When chalcopyrite AgAlS2 (space group I-42d) is calculated with vdW-DF3-opt2, the lattice constant a is 5.704 Å and the lattice constant c is 10.382 Å. As measured, it has a = 5.707, c = 10.28 Å (chalcopyrite, 298 K).
When LuNi2B2C (space group I4/mmm) is calculated with revPBE+D3, the lattice constant a is 3.428 Å and the lattice constant c is 10.451 Å. Experiment gives it a = 3.463 Å (298 K).